Calculated properties

Ti2TaSi6 (C222)
functional: GGA-PBEsol
B0: 169 GPa

Ag2CdVTe4 (I-42m)
functional: N12
calculated bandgap: 0.00 eV